At the r²SCAN+rVV10 level, orthorhombic Ag2BaSnS4(001) on cubic NaF(100) shows a work of separation of 0.209 J/m2, a closest atomic contact across the interface of 2.67 Å and an interfacial dipole of 0.261 eV. At the r²SCAN+rVV10 level, hexagonal Zn(0001) on tetragonal BaZrN2(001) (remark: this method failed a lab check: work of separation) shows a work of separation of 1.00 J/m2. At the r²SCAN+rVV10 level, a Nb(110) coating on LaAlO3(10−10) (remark: this method failed a lab check: a work of adhesion's change between two substrates) shows a work of separation of 1.78 J/m2, a work of adhesion (capped at twice the metal surface energy) of 1.78 J/m2 and a contact angle of 106 deg. According to r²SCAN+rVV10, orthorhombic AlGaN2(100) [wurtzite (11-20)] on orthorhombic Ta3N5(110) has a work of separation of 1.98 J/m2, a closest atomic contact across the interface of 1.86 Å and an interfacial dipole of 0.267 eV. At the r²SCAN+rVV10 level, Ia-3 Gd2O3(110) on Pnma GdGaO3(100) shows a work of separation of 1.76 J/m2, a closest atomic contact across the interface of 2.23 Å and an interfacial dipole of -1.29 eV. At the r²SCAN+rVV10 level, cubic GaSb(100) on tetragonal Bi2OS2(001) shows a work of separation of 0.412 J/m2, a closest atomic contact across the interface of 2.51 Å and an interfacial dipole of 0.345 eV. At the r²SCAN+rVV10 level, rhombohedral KNO3(11-20) on cubic PbTe(100) shows a work of separation of 0.269 J/m2, a closest atomic contact across the interface of 2.72 Å and an interfacial dipole of -0.411 eV. At the r²SCAN+rVV10 level, Pm-3m ScRh3(100) on R-3m NaYS2(10-14) (remark: this method failed a lab check: work of separation) shows a work of separation of 2.16 J/m2.